When the (100) MnCoLuSi2 surface (space group I-4m2) (3.9 Å thick) is calculated with PBE, the net magnetization is 0.7 Bohr magnetons per atom. We ran SCAN on tin replacing germanium (Sn_{Ge}) in GST124 (space group R-3m) (on 1 of 4 sublattice sites) and found that its mean density of states in a window of roughly ±0.4 eV centred on EF is 0.464 states/eV per atom. We ran LAK on Al4As3P (space group P-43m) and found that its incompressibility is 78 GPa. We ran rSCAN on bismuth replacing tungsten (Bi_{W}) in Mo2WTa2C5 (space group P3m1) (on 1 of 4 sublattice sites) and found that its mean density of states in a window of roughly ±0.4 eV centred on EF is 0.377 states/eV per atom. We ran PBE on a slab cut parallel to the (010) plane of AlGa2P3 (roughly 12 Å in thickness, a {110} face of the cubic parent, outermost phosphorus substituted with nitrogen) and found that its work function is 4.9 eV. We ran SevenNet-l3i5 (machine-learned potential) on the (100) YScO3 surface (space group C2/m) (11.6 Å thick) and found that its γ_surf is 0.8 J/m². When a neutral sodium vacancy defect (v_{Na}) in AgNaSe (space group P4/nmm) (24-atom cell, μi = μi(pure element)) is calculated with r2SCAN (remark: doubtful: it includes the strain energy of another functional's geometry), the E_form is 2.4 eV. We ran HSEsol on Nb2LiNaBr12 (space group Pc) and found that its computed maximum gap around the Fermi energy is 2.323 eV and its computed occupied-unoccupied gap is 2.323 eV.